Computed values

[r2SCAN+D3(BJ)-ATM] InGa3TeSe3 in P3m1, No. 156: formation enthalpy = -0.58 eV per atom
[rev-vdW-DF2] Si3C2Ge in P3m1, at 2 GPa: relative volume variation = -2.506 %